Computed values

| crystal | space group | system | functional | surface energy γ [J m-2] |
|---|---|---|---|---|
| AuAg(11-20) surface | P-6m2 | 10.1 Å thick layer | DFT-PBEsol | 1.2 |